Within r2SCAN-D4/SMD//B3LYP-D4, the aqueous oxidation of the Si-Sb bond of SiH2(OH)-SbH2 (a cluster model of antimony-doped silicon) by H2O2 with HF (alternative pathway (not the lowest found), stepwise oxidation, +3 explicit H2O, 1 M etchant preassociated) (remark: this method missed its lab check) is found to have a Δ‡G at 25 °C (greatest increase from the reactants or any preceding local minimum) of 59.3 kJ/mol. Within r2SCAN+rVV10, a C atom (in CH3; bonded to 3 H, and to Pt of the surface; one of 2 alike) of reacted AlMe3 (split into CH3Al (on Pt) and 2 × CH3 (on Pt)) on bare Pt(111) (coverage 0.94 per nm²) (remark: other products may be lower) is found to have a C-H bond distance of 1.09 Å, an adsorbate–substrate bond distance d(C–Pt) of 2.06 Å and a height z (z = 0 at the top heavy atom of the adsorbate-free surface) of 2.3 Å. The reaction NH2* + H* → NH* + H2(g) (elimination from an adsorbed fragment; the group's H leaves with the other site's H) at two bonded surface atoms (Al-NH2 and N-H) on otherwise clean AlN(10-10) surface (surface cell area 1.23 nm²) was studied in RPBE//r2SCAN+rVV10 (remark: not checked against measurements; the initial surface has a lower form; the surface rearranged as it relaxed), where its reaction energy to separated products at the most favorable site found equals 3.58 eV. Within one-shot HSE06 on r2SCAN+rVV10 orbitals and geometries, a free-standing Hf0.5Zr0.5O2 slab (parent phase: polar orthorhombic Pca21, orientation: (001), cation layers: 6) (polar axis ∥ c, Hf–Zr alternating planes, 1×2 cell, 2(OH⁻ on +P face + H⁺ on −P face), 2 Nd on Hf and 1 V_O per 53 Å² cell, dopants at the +P surface, in its outermost cation layer) (remark: the same calculation in r2SCAN+rVV10 missed its lab check; includes a lasting rearrangement of the host; the doped film is only metastable with the dopants in the middle; includes a rearrangement of a face with the dopants in the middle) is found to have a dopant segregation energy referenced to the mid-film site, negative when segregation is favored of -0.495 eV per Nd. An O atom (of a hydroxyl; neighbours Ga at 2.08 Å (which has 6 O), In at 2.14 Å (5 O), Ga at 2.16 Å (5 O); H at 0.992 Å; 0.99 Å from the defect) at interstitial H (charge +1; as a hydroxyl; nearest metals In at 2.6 Å, Ga at 2.6 Å, Ga at 2.7 Å, In at 2.9 Å and In at 2.9 Å) in a-InGaO (In:Ga = 3:1) was studied in LAK ΔSCF on r2SCAN geometries (remark: a learned potential made the glass; without the cell's charged background, about 0.2 eV higher per unit of positive charge), where its ΔBE(O 1s) relative to the O mean in the defect-free film equals 1.80 eV. Within RPBE, Ti2AlN [P63/mmc] (MAX-phase structure, in tension along [0001], other stresses relaxed) is found to have a true stress σ at a tensile strain of 15% of 25.0 GPa, a true stress σ at a tensile strain of 17.5% of 26.4 GPa, a true stress σ at a tensile strain of 20% of 26.8 GPa, a true stress σ at a tensile strain of 22.5% of 26.5 GPa and a true stress σ at a tensile strain of 25% of 25.7 GPa. H transfer from adsorbed Hacac to the Ir(100) surface to form adsorbed acetylacetonate (Hacac: acetylacetone (enol), acac: acetylacetonate) was studied in harmonic transition-state theory on optB88-vdW//rev-vdW-DF2 (remark: the same calculation in rev-vdW-DF2 missed its lab check on barriers), where its log10 k_fwd (s⁻¹) at 200 °C equals 5.6, its log10 k_fwd (s⁻¹) at 300 °C equals 7.0, its log10 k_fwd (s⁻¹) at 400 °C equals 8.0, its common logarithm of the rate constant of the back reaction in s⁻¹ per site, at 300 °C and unit coverages equals 4.5 and its log10 of the reactive sticking probability at 300 °C equals 0.0. Within r2SCAN, α-Ga2O3 (R-3c) doped with Al on 1.56% of the Ga sites (6.5×10²⁰ cm⁻³) (periodic charge-neutral doping, pristine r2SCAN lattice constants) (remark: not checked against measurements) is found to have an average relative change in lattice parameter for an unconstrained cell of -0.066 %, a stress-free strain along c of -0.049 %, an in-plane lattice strain (⊥ c) on relaxing the cell of -0.075 %, a linear lattice strain per unit dopant concentration of -1.02 Å³ and a theoretical bandgap variation arising from impurity-induced lattice strain alone of 0.023 eV. Hf0.5Zr0.5O2:Lu (Pca2₁, 6.25% cation-site substitution, 1.56% of O sites vacant for charge balance) (film orientation (111), biaxial strain 0%, one Hf15Zr15Lu2O63 SQS, switching path: uniform, via tetragonal) was studied in PBEsol (remark: not checked against measurements), where its relative energy of the reversed state (initial state = 0, dopants not redistributed) equals 10.0 meV per formula unit and its spontaneous polarisation along c, taken as half the switched charge equals 50.1 μC/cm². Within rev-vdW-DF2, the band of the O-H stretch of hydrogen-bonded OH bonded to Si (one mode per cell) at the reacting site after the step O-Ru(C5H5)* + H2O → O-Ru(OH)* + CpH (earlier: RuCp2 binds at O-H and loses Cp as CpH) on (101) surface of α-cristobalite SiO2 with 4.9 Q³ silanols/nm² (1.6 nm² supercell) (remark: such values missed their lab check in r2SCAN+rVV10; the product may have lower forms) is found to have a band position (harmonic approximation) of 3225 cm^-1. Within rev-vdW-DF2//r2SCAN+rVV10, the reaction Si2H6 → SiH3* + SiH3* (dissociative adsorption) on bare Al(111) (1.10 nm² cell) (remark: not checked against measurements; other bonds change too) is found to have a reaction energy with the separated reactants as the zero of energy, to the product of -0.18 eV. An O atom (bonded to 1 In, 1 Ga and 1 Zn; 3.02 Å from the defect) at an O vacancy with one H 2.5 Å away (charge -1; as H on metal; the missing O was bonded to 2 In, 1 Ga and 1 Zn; the metals nearest to the vacant site are In at 1.8 Å, In at 1.9 Å, Ga at 2.3 Å, Zn at 2.5 Å and Zn at 3.7 Å) in amorphous indium gallium zinc oxide with an atomic ratio of In:Ga:Zn = 1:3:2 was studied in r2SCAN (remark: such values missed their lab check; a learned potential made the glass; metals trap two of the electrons, and in HSE06 such forms are almost never as stable as charge +1), where its ¹⁷O C_Q equals 5.45 MHz and its electric field gradient asymmetry parameter equals 0.14. Within r2SCAN, an O atom (bonded to 1 Ga and 3 Zn; 3.88 Å from the defect) at interstitial H (charge -1; as a hydroxyl; nearest metals Zn at 2.3 Å, Zn at 2.3 Å, Zn at 2.4 Å, Zn at 2.4 Å and Zn at 2.5 Å) in a-GaZnO (Ga:Zn = 1:5) (remark: not checked against measurements; a learned potential made the glass; it may ionize in a larger cell; metals trap two of the electrons, and in HSE06 such forms are almost never as stable as charge +1; includes a lasting rearrangement of the glass; without the cell's charged background, about 0.2 eV higher per unit of positive charge; with the core hole its sign may differ) is found to have an O 1s binding energy shift without final-state effects, relative to the O average in the defect-free film of -0.11 eV and an O 1s BE shift (initial state only, same atom, defective minus pristine) of -0.29 eV. a Ga vacancy near the interface of SiO2 on the polar faces of Al0.25Ga0.75N (5.8 Å into the Al0.25Ga0.75N from interface 1, the metal face, (0001), of Al0.25Ga0.75N against SiO2, at a site bonded to 4 N) was studied in HSE06 (remark: one site in one model; the defect moves or rebonds away from this site; includes a wider rearrangement of the stack; not converged with the cell's size; an unsure charge correction; a broken-symmetry spin state; this method missed its lab check), where its effective correlation energy U_eff at charge state +2 equals -0.41 eV. the reaction NH3* + Cl* → NH2* + HCl* on Rh(211) precovered with 5.6 Cl per nm² (1.07 nm² cell) was studied in rev-vdW-DF2 (remark: this method missed its lab check on clean surfaces' barriers; the layer rearranges into a higher form than its reference, and a lower one may exist), where its activation energy relative to the separately adsorbed reactants equals 1.65 eV and its reverse reaction barrier with respect to separately adsorbed products equals 0.49 eV. Li on Ga's site next to interstitial F in wurtzite GaN [P63mc] (net spin 0 μB at charge +1 and 1 μB at charge 0) was studied in DD-r2SCAN (remark: the same atoms are lower as another defect; the spin is unsure; may be a broken-symmetry spin state; from an extrapolated curve; such barriers missed their lab check, and real ones can be far lower), where its classical hole capture barrier at charge 0 from the configuration coordinate diagram equals 0.01 eV and its Marcus barrier for hole capture in charge state 0 equals 0.01 eV. Within rev-vdW-DF2//r2SCAN+rVV10, the reaction N-H* + As(NMe2)3 → N-As(NMe2)2* + HNMe2 (first ligand exchange) on β-Si3N4(0001) with 6.0 NH2 and 6.0 NH per nm² (1.50 nm² cell) (remark: r2SCAN+rVV10 missed its lab check on barriers) is found to have a forward barrier from the adsorbed state of 1.18 eV, a transition-state energy relative to the separated reactants of 0.65 eV and an E(TS) − E(adsorbed products) of 0.11 eV. Within r2SCAN+rVV10, a surface O atom (bonded to Zn and Ga, and to Si of the adsorbate; 0.5 Å below the adsorbate-free surface's top heavy atom) beside intact adsorbed SiH2(NEt2)2 on amorphous InGaZnO4 with 6.9 OH per nm² (coverage 0.43 per nm²) (remark: one small patch, and a learned potential made the glass; the surface is metastable, as it has a lower form; at best metastable, as a reacted form is lower; a bond of the surface opens) is found to have an O-Zn bond distance of 1.92 Å, an O-Ga bond distance of 1.94 Å and a distance from surface O to the bonded Si atom of the adsorbate of 1.71 Å. Within PBE0-D3(BJ)/SMD//B3LYP-D4, the aqueous cleavage of the In-O bond of InCl2(H2O)-OIn(OH)2(H2O) (a cluster model of In2O3) by HF2⁻ (3 further explicit waters, etchant at 1 mol/L, a path on which the metal first binds the new group) (remark: this method missed its lab check; the change with temperature is unreliable; the metal has fewer neighbors than in many solids, so may react far more easily than its film; the metal may hold too few waters; ωB97M-V's barriers on metals are below measured ones; forms with a further bridge, which can be much lower, were left out) is found to have a log10 of the per-bond transition state theory rate in s⁻¹ at 80 °C in 1 M etchant of 6.4. Within r2SCAN with a full core hole, an O atom (neighbours Ga at 1.75 Å (which has 4 O), Ga at 1.78 Å (4 O)) in a-GaZnO (Ga:Zn = 5:1) (quenched structure 5, no defects, broadening of 1 eV, energy axis shifted so the ZnO peak matches experiment) (remark: such values missed their lab check; a learned potential made the glass) is found to have a photon energy at which the O K-edge absorption cross section first reaches 0.25 Mb of 531.38 eV, a center of gravity of the O K-edge absorption from 528 to 548 eV of 538.53 eV, an O K-edge NEXAFS peak position (1st of 5) of 534.6 eV, an energy position of oxygen K-edge XANES peak 2 of 5 of 536.8 eV, an oxygen K-edge NEXAFS peak position (3rd peak out of 5) of 540.5 eV and a X-ray absorption peak energy Ep (O K edge, 4th of 5 peaks) of 544.5 eV. BH2 adsorbed on the Mo(321) surface precovered with 7.2 × 10^14 Cl atoms/cm² (1.11 nm² surface supercell) was studied in RPBE//rev-vdW-DF2 (remark: the same calculation in rev-vdW-DF2 missed its lab check on clean surfaces; the layer rearranges into a higher form than its reference, and a lower one may exist), where its formation energy referenced to gas-phase BH3 and H2 equals -1.54 eV and its change in E_ads with respect to the pristine surface (positive = less strongly bound) equals 0.77 eV. An In atom (neighbours O at 2.07, 2.13, 2.14, 2.16 and 2.26 Å; nearest metal Zn at 3.09 Å; 3.61 Å from the defect) at interstitial H (charge +1; as a hydroxyl; nearest metals In at 2.5 Å, In at 2.6 Å, Zn at 2.6 Å, In at 2.7 Å and Zn at 2.7 Å) in amorphous indium gallium zinc oxide with an atomic ratio of In:Ga:Zn = 5:1:3 was studied in r2SCAN (remark: not checked against measurements; a learned potential made the glass; without the cell's charged background, about 0.2 eV higher per unit of positive charge; with the core hole its sign may differ), where its In 1s binding energy shift without final-state effects, relative to the In average in the defect-free film equals 0.22 eV and its In 1s BE shift (initial state only, same atom, defective minus pristine) equals 0.31 eV. Within LAK on r2SCAN geometries, an O atom (bonded to 1 In and 3 Zn at 1.91 to 2.36 Å) in amorphous indium gallium zinc oxide with an atomic ratio of In:Ga:Zn = 2:1:2 (undefected host, quenched structure no. 7) (remark: such values missed their lab check; a learned potential made the glass) is found to have a ¹⁷O C_Q of -2.47 MHz. Cl trapped at a vacancy of Si in Mo3Si [Pm-3n] was studied in r2SCAN (remark: not checked against measurements), where its log10 of the vacancy concentration per host atom required to trap 50% of the Cl at 100 °C equals -85.9, its log10 of the vacancy concentration per host atom required to trap 50% of the Cl at 400 °C equals -48.3 and its log10 of the vacancy concentration per host atom required to trap 50% of the Cl at 800 °C equals -30.8.